First-principles data

1. tetragonal lanthanum silver titanium oxide LaAgTi2O6 (space group P4/mmm): DFT-PBEsol electron effective mass 0.59 m_e
2. monoclinic scandium aluminum nitride Sc5AlN6 (space group C2/m), -2% biaxial strain in the (001) plane: DFT-PBE mean atomic volume 10.7 Å^3/atom
3. tetragonal GaAlB2N4 (space group P-42m): MACE-MPA-0 (machine-learned potential) elastic constant C44 170.2 GPa, Poisson's ratio (Hill) 0.251, estimated Vickers hardness (empirical correlation) 20.72 GPa, longitudinal acoustic velocity (polycrystalline average) 9.747 km s⁻¹, polycrystalline shear wave velocity 5.622 km s⁻¹, Debye characteristic temperature from elastic data 916.6 K
4. hawleyite (cadmium sulfide): LAK compression modulus 58 GPa [expt.: CdS (P63mc): bulk modulus = 64.3 GPa]
5. ZnSnO2 (space group Pm): DFT-PBEsol mean atomic volume 14.9 Å^3/atom
6. layered perovskite Ta2SrLi2O7 (space group I4/mmm), -1.2% biaxial strain in the (001) plane: DFT-PBE total energy per atom referenced to zero strain 3.918 meV atom⁻¹, ⟨σ_∥⟩ (tension positive) -4.343 GPa
7. trigonal SbBP2 (space group P3m1), at 4.5 GPa: rev-vdW-DF2 mean atomic volume 17.8 Å^3/atom
8. In3Al2As5 (space group Imm2): DFT-r2SCAN mean atomic volume 26.0 Å^3/atom